trimethylsilylated α-cristobalite SiO2(101) (2.4 OSiMe3/nm², 2.4 OH/nm²), band of the symmetric C-H stretch of CH3 bonded to Si (the lower in wavenumber of 2 such; one mode per cell) at the reacting site after the step O-H* + HfCl4 → O-HfCl3* + HCl, simulation cell of 1.6 nm²
functional: PBEsol
remark: not checked against measurements; one of several forms of this termination; the product may have lower forms
IR intensity per cell with the field normal to the surface: 0.1 km/mol